Simulation summary

Formula  Case  Functional  Remark  Result
low-cristobalite SiO2 (101) facet terminated by single silanols at 4.9/nm²  O atom (in C3H9O3Si; bonded to O and C; accepting an H bond from O) of the adsorbed product of the step O-SiMe3* + O3 → O-SiMe2(OOOMe)* (earlier: SiMe3(NMe2) binds at O-H and loses NMe2 as HNMe2), 0.61 nm⁻² coverage  r2SCAN on r2SCAN+rVV10 geometries  the product may have lower forms; less sure, as electrons probably drifted into a level that the hole pulls down  Bader charge of O (with the core hole, counting its charge) -0.33 e; adsorbate's gain of Bader electrons with the core hole (which overstates the charge transfer) 0.09
dissociation step *Al(CH3)2Cl2 → *Al(CH3)Cl2 + *CH3 on the (110) facet of CoAl terminated by both Al and Co  -  rev-vdW-DF2  this method puts whole depositions too far uphill; a bond is so stretched that an adsorbate may be little more than its pieces; a pose with a barely broken bond is lower  reaction energy (each species adsorbed separately) -0.06 eV
the gas-phase dissociative electron attachment e⁻ + InCl2(NEt2) → InCl(NEt2)⁻ + Cl  -  ωB97M-V//ωB97X-D3(BJ)  not checked against measurements  thermochemical threshold energy at 0 K 1.25 eV
the reaction SiCl2F2* → SiCl2F* + F* on Ni/Si-terminated NiSi(111)  -  r2SCAN+rVV10//rev-vdW-DF2  not checked against measurements  reaction energy (each species adsorbed separately) -1.32 eV
an adlayer of CHC on Si-terminated NiSi2(111)  1.15 nm² cell  optB88-vdW//rev-vdW-DF2  not checked against measurements; the surface itself rearranges; at best metastable in rev-vdW-DF2; may be far too high, as forms that rebuild the surface were set aside  mean formation energy per adsorbate (13.9 per nm², against CH4(g) and H2(g)) 3.87 eV
hydroxylated anatase TiO2(001), with 4.7 terminal OH per nm²  C atom (in C9H21O6Ti; bonded to H, O and 2 C; one of 2 alike) of the adsorbed product of the step O-Ti(OiPr)3* + O3 → O-Ti(OiPr)2(OCMe2-OOOH)* (earlier: Ti(OiPr)4 binds at O-H and loses OiPr as iPrOH), coverage 0.78 per nm²  PBEsol ΔSCF on r2SCAN+rVV10 geometries  not checked against measurements; the real surface's full reconstruction is left out; the product may have lower forms  core-level C 1s binding-energy shift (relative to C bonded to H, O and 2 C in gaseous Ti(OiPr)4) -0.60 eV
polar orthorhombic HfO2 (space group 29) with cation-site Sr at 3.12% and compensating O vacancies on 1.56% of the O sublattice  (111) film, in-plane biaxial strain +2%, a single quasi-random Hf31SrO63 configuration  r²SCAN  not checked against measurements  lattice constant a 5.308 Å; lattice constant b 5.077 Å; lattice constant c 5.115 Å
the gas-phase dissociation NCl2⁺ → NCl⁺ + Cl  -  ωB97M-V//ωB97X-D3(BJ)  not checked against measurements  dissociation energy at 0 K 2.77 eV
CrH2 → CrH + H (gas phase)  -  r2SCAN-D4//ωB97X-D3(BJ)  not checked against measurements  bond dissociation energy at 0 K 2.07 eV
O-precovered Ru(0001) (0.25 ML, hcp sites, 2×2)  C atom (in C3H9Si; bonded to 3 H and Si; one of 3 alike) of reacted SiHMe3 (split into C3H9Si (on O) and H (on Ru)), 0.99 nm⁻² coverage  r2SCAN ΔSCF on r2SCAN+rVV10 geometries  its lab check passed, but had no case like this; other products may be lower; the hole is probably overscreened in this small cell  core-level C 1s binding energy (from the Fermi level, calibrated to one measured line) 284.15 eV
gas-phase dissociative electron attachment e⁻ + PO(OMe) → P(OMe)⁻ + O  -  ωB97M-V//ωB97X-D3(BJ)  not checked against measurements  thermochemical threshold energy at 0 K 6.54 eV
first reaction intermediate formed when H3PO4 breaks the Si-O bond of Si(OH)F2-OSiH3 (a model cluster for SiO2) in water  3 further explicit waters, etchant at 1 mol/L, associative path; at this point: adduct  B3LYP-D4/C-PCM  -  Si-O distance (bond to the leaving group) 1.668 Å